Calculated properties

With HSE06 ΔSCF on r2SCAN+rVV10 geometries, we obtain for a C atom (in CH3; bonded to 3 H, and to Si of the surface) of reacted AlMe2(OiPr) (split into C4H10AlO (on O) and CH3 (on Si)) on amorphous SiO2 with 4.1 OH groups/nm² (at a coverage of 0.69/nm²) (remark: its lab check passed, but had no case like this; one small patch, and a learned potential made the glass; the surface is metastable, as it has a lower form; other products may be lower) a C 1s core-level binding energy (CLBE, from the surface's pre-adsorption vacuum level, aligned to one measured peak) of 290.22 eV.
With ωB97M-V/C-PCM//B3LYP-D4, we obtain for the aqueous cleavage of the Sb-O bond of Sb(OH)2-OSb(OH)2 (a cluster model of the native oxide of a III-V compound of Sb) by acid hydrolysis with H3O⁺ (associative pathway, 3 additional explicit waters, etchant concentration 1 mol/L) (remark: this method missed its lab check; probably too high, as the hydronium must stay beside the bond) a ΔGPC relative to isolated reactants (T = 25 °C) of 21.5 kJ/mol.
With PBE0-D3(BJ)//ωB97X-D3(BJ), we obtain for dissociative ionization of gaseous BF(NH2) by electron impact to give BF + NH2⁺ + 2 e⁻ (remark: not checked against measurements) a thermochemical threshold at 0 K of 14.72 eV.
Calculations on the gas-phase oxidative addition Ru(C2H5)Cp(CO) + H2O → RuH(C2H5)Cp(OH)(CO) with r2SCAN-D4//ωB97X-D3(BJ) (remark: the same calculation in ωB97M-V missed its lab check on transition metals' reaction enthalpies; a species has a lower, rearranged form) yield a ΔHr(T = 298 K) of 44.9 kJ/mol.
With LAK on r2SCAN geometries, we obtain for a Zn atom (bonded to 4 O; to 5 O without the defect; 2.47 Å from the defect) at an O vacancy holding one H (charge +1; as H on metal; the missing O was bonded to 2 Ga and 2 Zn; nearest metals Ga at 1.9 Å, Zn at 2.1 Å, Zn at 2.5 Å, Ga at 3.0 Å and Zn at 3.1 Å) in amorphous In-Ga-Zn oxide (In:Ga:Zn = 1:3:6) (remark: such values missed their lab check; a learned potential made the glass) a ⁶⁷Zn NQCC (C_Q) of 42.3 MHz.
With r²SCAN, we obtain for Sn at the coincidence interface of Mo(110) with β-Si3N4(0001) (one solute atom per 1.05 nm², matched at 15:2 surface cells, rotated by 19.5°, Si3N4 strained by 3.6% and 1.5%) (remark: not checked against measurements; an idealized interface, with no sites tried inside the Si3N4; the fracture surfaces are metastable; includes a transfer of charge that parted faces wouldn't have) a free-surface segregation energy of a solute from a substitutional site in bulk Mo to the Si3N4 fracture surface (negative if bound) of -1.39 eV.
With ωB97M-V without VV10//ωB97X-D3(BJ), we obtain for gaseous AlMe(OSiMe3) (name: methyl(trimethylsiloxo)aluminium) a dipole moment μ of 0.23 D.
Calculations on the gas-phase protolysis IrCp(CO)2 + HCl → IrCl(CO)2 + CpH with transition-state theory with Eckart tunneling on r2SCAN-D4//ωB97X-D3(BJ) (remark: the same calculation in ωB97M-V missed its lab check on rates; a lower saddle may exist) yield a log10 k at 100 °C (high-pressure limit, k in cm³ molecule⁻¹ s⁻¹) of -28.9, a log10 k at 200 °C (high-pressure limit, k in cm³ molecule⁻¹ s⁻¹) of -25.7, a log10 k at 300 °C (high-pressure limit, k in cm³ molecule⁻¹ s⁻¹) of -23.5 and a log10 k at 400 °C (high-pressure limit, k in cm³ molecule⁻¹ s⁻¹) of -22.0.